First-principles data

According to RPBE//r2SCAN+rVV10, the reaction Ge-H* + InMe3 → Ge-Me* + InHMe2 (ligand's swap with surface hydrogen) on H-terminated Ge(100)-(2×1) with one H per dimer atom (1.28 nm² cell) (remark: not checked against measurements) has an activation barrier (from the adsorbed state) of 1.29 eV, a transition-state energy (relative to the separated reactants) of 1.63 eV, a reverse barrier (from the adsorbed products) of 1.07 eV and an overall barrier (largest rise from any state to a later one, desorption included) of 1.63 eV.
According to harmonic transition-state theory on RPBE//rev-vdW-DF2, the dissociation of adsorbed H$_2$O$_2$ into 2 adsorbed OH on Mo(110) with 3.6 preadsorbed PF$_3$ per nm² (1.12 nm² cell) (remark: a lower path, on which other bonds change too, may exist; no saddle, as the path falls straight to the products; may be too fast, as any rise to the separated fragments isn't counted; a reactant or product has no intact minimum) has a log10 of the backward rate constant in s⁻¹ (300 °C, per site at unit coverages) of -33.0.
According to r2SCAN+rVV10 on rev-vdW-DF2 geometries, an ordered monolayer of the amine C8H19N (R-NH2 → RNH2*, R = octyl) on bare Cu(110) surface (3.72 molecules per nm², 1 per cell) (remark: not checked against measurements; a thicker slab binds a little more weakly) has a reaction energy per molecule (from the uncoated surface and the gas, negative if favourable) of -1.62 eV.
At the HSE06 level, O vacancy near the amorphous ZrO$_2$/amorphous Al$_2$O$_3$ interface (0.9 Å into the amorphous Al2O3 from interface 1) (remark: one site in one model; a metastable level; includes a wider rearrangement of the stack; a lower structure may be missing; this method missed its lab check) shows a transition level above valence band of amorphous ZrO2 (+2/+1) of 4.55 eV.
According to HSE06-D3//r2SCAN+rVV10, atomic N adsorbed on hydroxylated α-Al2O3(1-102), with 4.1 terminal OH and 4.1 bridging OH per nm² (coverage 0.82 per nm²) (remark: not checked against measurements; at best metastable, as a reacted form is lower in r2SCAN+rVV10; a bond of the surface opens) has an adsorption energy (negative if bound) of -1.17 eV and an adsorption energy (against half a free N2 molecule) of 3.73 eV.
According to optB86b-vdW on r2SCAN geometries, Y migration by the vacancy mechanism in WSi2 [I4/mmm] (on W's site, paired with a vacancy of W, rich limits set by the pure elements or spontaneous vacancies, ignoring other compounds) (remark: the same calculation in r2SCAN missed its lab check; may not be converged with the cell's size; an upper bound; diffusion in real samples may be far faster) has an activation energy of diffusion with equilibrium vacancies (W-rich) of 8.44 eV and an activation energy of diffusion with equilibrium vacancies (Si-rich) of 7.52 eV.
According to harmonic transition-state theory on rev-vdW-DF2, the reaction Pt(CH3)2(cod)* + O* → Pt(CH3)2* + cyclo[CH(O)CH2CH2CHCHCH2CH2CH]* on Pt(111) (cod: 1,5-cyclooctadiene) (remark: this method missed its lab check on barriers; only an estimate, as no saddle converged) has a log10 of the forward rate constant in s⁻¹ (200 °C, per site at unit coverages) of -0.8, a log10 of the forward rate constant in s⁻¹ (300 °C, per site at unit coverages) of 2.1, a log10 of the forward rate constant in s⁻¹ (400 °C, per site at unit coverages) of 4.1 and a log10 of the backward rate constant in s⁻¹ (300 °C, per site at unit coverages) of -1.9.
At the binary-encounter-Bethe (BEB) theory on G0W0 levels//ωB97X-D3(BJ) level, gaseous B(OiPr) (name: isopropoxoboron) (remark: this method missed its lab check) shows a peak total electron-impact ionization cross section of 11.6 Å².
According to r2SCAN+rVV10//rev-vdW-DF2, the reaction Si3H8* → SiH3SiH2* + SiH3* on Si-terminated PtSi(011) (axes b < a < c) precovered with 4.4 PF3 per nm² (1.58 nm² cell) (remark: the same calculation in rev-vdW-DF2 missed its lab check on clean surfaces' barriers; the layer has a lower arrangement that the search missed; the layer rearranges into a lower form than its reference; the search may have missed a lower arrangement of the layer; only an estimate, as no saddle converged) has an energy of the transition state relative to the gas-phase reactant of -0.84 eV and an energy of the transition state less that on the clean surface, both relative to the gas of -0.86 eV.
According to RPBE, an individual H atom on the (211) surface of W (remark: the same calculation in r2SCAN+rVV10 missed its lab check on barriers) has a hopping diffusion barrier in the easiest direction of 0.671 eV and a hopping diffusion barrier in the second easiest direction of 0.802 eV.
According to r2SCAN+rVV10 with HSE06 band edges, the $\mathrm{I_{Sb}}$ defect in GaSb (with the pure elements as reservoirs) (remark: an unsure finite-size correction; not checked against measurements) has a formation energy with Fermi level in mid gap of 1.40 eV and a most stable charge with Fermi level in mid gap of 2 e.
According to rev-vdW-DF2 with HSE06 band edges, the $\mathrm{Ge_{In}}$ defect in ordered In$_{0.25}$Al$_{0.75}$P [P$\bar{4}$3m] (an ordered alloy, with the pure elements as reservoirs) (remark: not checked against measurements) has a formation energy with Fermi level in mid gap of 0.38 eV and a most stable charge with Fermi level in mid gap of 1 e.
According to binary-encounter-Bethe (BEB) theory on G0W0 levels//ωB97X-D3(BJ), gaseous RuF2(CO)4 (name: tetracarbonyldifluororuthenium) (remark: not checked against measurements) has a total electron-impact ionization cross section at 70 eV of 18.5 Å², a total electron-impact ionization cross section at 100 eV of 19.3 Å², a total electron-impact ionization cross section at 200 eV of 16.9 Å², a total electron-impact ionization cross section at 500 eV of 10.7 Å² and a total electron-impact ionization cross section at 1000 eV of 6.72 Å².
According to LAK on r2SCAN geometries, a Zn atom (bonded to 4 O; to 5 O without the defect; 2.64 Å from the defect) at an O vacancy (charge +2; the missing O was bonded to 2 In and 1 Ga; nearest metals Ga at 2.3 Å, In at 2.5 Å, Zn at 2.6 Å, In at 2.9 Å and Zn at 3.2 Å) in amorphous InGaZnO4 (cooled at 3 K/ps) (remark: such values missed their lab check; a learned potential made the glass; includes a lasting rearrangement of the glass) has a quadrupole coupling C_Q of ⁶⁷Zn of 36.3 MHz.
According to ωB97X-D3(BJ), the homogeneous gas reaction in which W(CO)$_5$ oxidatively adds HBr to afford WHBr(CO)$_5$ (remark: the path may end in a higher isomer of the product) has a Br-H distance (broken bond, in the product) of 4.12 Å, a Br-H Mayer bond order (broken bond, in the product) of 0.03, a W-Br distance (new bond in the product) of 2.60 Å, a W-Br Mayer bond order (new bond in the product) of 0.79, a W-H distance (new bond in the product) of 1.72 Å and a W-H Mayer bond order (new bond in the product) of 0.68.
According to harmonic transition-state theory on r2SCAN+rVV10//rev-vdW-DF2, the elementary step AlH(CH$_3$)$_2$* → AlH(CH$_3$)* + CH$_3$* over the Al termination of Al$_3$Ti(110) in the presence of preadsorbed fluorine (15.0 atoms/nm²) (1.4 nm² cell) (remark: the same calculation in rev-vdW-DF2 missed its lab check on clean surfaces' barriers; the surface itself rearranges; the layer rearranges into a lower form than its reference; the layer has a lower arrangement that the search missed; the barrier may be too high, as the path starts above the reactants' lowest state; the saddle has no imaginary mode on a rigid slab; the layer rearranges into a higher form than its reference, and a lower one may exist; may include a further rebuilding of the surface; the saddle is mainly another motion than the bond's breaking) has a log10 of the backward rate constant in s⁻¹ (300 °C, per site at unit coverages) of -14.1.
At the HSE06 level, a $\mathrm{N_{B}}$-$\mathrm{Mg_{B}}$ pair in h-BN [P6$_3$/mmc] (at the measured lattice, charge +2, spin 1/2, about C1 symmetry, nucleus: Mg with 4 N at 1.94 to 2.11 Å, part of the defect, 1.97 Å from the atom with the most spin) shows a quadrupole coupling eQVzz/h of ²⁵Mg of -14.4 MHz, a field-gradient asymmetry η of 0.54, a net spin on the atom (in its Voronoi cell) of 0.000 electrons, a net s spin on the atom (in its PAW sphere) of -0.003 electrons and a net d spin on the atom (in its PAW sphere) of 0.003 electrons.
According to r²SCAN, an O atom (bonded to 1 In and 2 Ga; 3.14 Å from the defect) at an O vacancy (charge 0; the missing O was bonded to 1 In and 2 Ga; nearest metals Ga at 1.1 Å, Ga at 1.7 Å, In at 2.6 Å, In at 3.0 Å and Zn at 3.3 Å) in amorphous 2:1:1 indium-gallium-zinc oxide (remark: not checked against measurements; a learned potential made the glass; with the core hole its sign may differ) has an initial-state O 1s binding-energy shift (relative to its element's mean in the defect-free film) of -0.33 eV and an initial-state O 1s binding-energy shift (relative to the same atom without the defect) of -0.30 eV.
According to r2SCAN ΔSCF, a $\mathrm{Si_{Al}}$-$\mathrm{Ge_{Al}}$ pair in AlN (charge 0, atom: Si with 4 N at 1.70 to 1.80 Å, part of the defect) (remark: such values missed their lab check; the frozen core may make Si's shifts 10 to 20% too large) has a core-level Si 2p binding-energy shift (relative to Si on Al's site at charge +1) of -0.83 eV, an initial-state part of the Si 2p shift (relative to Si on Al's site at charge +1) of -0.81 eV and a final-state (screening) part of the Si 2p shift (relative to Si on Al's site at charge +1) of -0.02 eV.
At the ωB97M-V//r2SCAN+rVV10 with a CCSD(T) cluster correction level, the etch step (*N)2(*NH)SiF + HF(g) + NH3(g) → (*N)(*NH)SiF2 + *NH + NH3(g) (HF breaking the Si-N back bond (to *N), with NH3 as the proton's relay) on β-Si$_3$N$_4$(0001) passivated by 6.0 NH$_2$ and 6.0 NH per nm² (1.50 nm² cell) (remark: not checked against measurements) shows a reaction energy (from the separated reactants to the separated products) of 0.16 eV and a reaction energy (from the separated reactants to the adsorbed products, before desorption) of -0.06 eV.
At the rev-vdW-DF2//r2SCAN+rVV10 level, the etch step (*O)2Si(OH)2 + HF(g) + NH3(g) → (*O)2SiF(OH) + H2O(g) + NH3(g) (HF replacing OH, with NH3 as the proton's relay) on SiO$_2$(0001) (α-quartz) with a surface hydroxyl density of 9.7 nm⁻² in the form of geminal silanols (1.44 nm² cell) (remark: not checked against measurements) shows a reaction energy (from the separated reactants to the separated products) of -0.07 eV, a reaction energy (from the separated reactants to the adsorbed products, before desorption) of -0.72 eV and a desorption energy of both gaseous products of 0.65 eV.
At the r2SCAN+rVV10 level, the band of the symmetric Hf-N stretch of NH bonded to two Hf and Mo (mixed with the antisymmetric Hf-O stretch of O bonded to two Hf and Mo; one mode per cell) at the reacting site after the step N-H* + MoO2Cl2 → N-MoO2Cl* + HCl on aminated m-HfO$_2$(001) carrying 3.8 μ2-NH$_2$ and 3.8 μ2-OH per nm² (1.1 nm² cell) (remark: not checked against measurements; the product may have lower forms; less sure, as it couples to atoms that were held) shows an infrared intensity (per cell, field normal to the surface) of 1.0 km/mol.
According to r2SCAN+rVV10, the reaction Hf(C2H5)* + F* + C2H6(g) → Hf(C2H5)2* + HF(g) at a top Hf atom (originally bonded to 6 F) on HfOF$_2$ (amorphous) (1.39 nm² cell) (remark: not checked against measurements; a state may be metastable; one site of one small amorphous model) has a reaction energy of the ligand's uptake of 2.20 eV.
According to r²SCAN, a Si dangling bond (backed by two O and one Si) with added SH near the interface of SiO2 on Si0.75Ge0.25(110) strained to Si (1.4 Å into the amorphous SiO2 from interface 1) (remark: one site in one model; the site was built around H, so may be tight; a lower structure may be missing; its depth differs with its charge; not checked against measurements) has a binding energy (positive if bound) relative to a free SH radical (charge 0 before and after) of 3.12 eV, a binding energy (positive if bound) relative to a free SH radical (Fermi level at the VBM of Si0.75Ge0.25) of 3.07 eV, a binding energy (positive if bound) relative to a free SH radical (Fermi level at mid-gap of Si0.75Ge0.25) of 3.12 eV and a binding energy (positive if bound) relative to a free SH radical (Fermi level at the CBM of Si0.75Ge0.25) of 3.12 eV.